Simulation summary

With r2SCANh, we obtain for Be7 Cd8 O16 Zn1 (I-4, tetragonal) an atomic volume of 11 Å³/atom.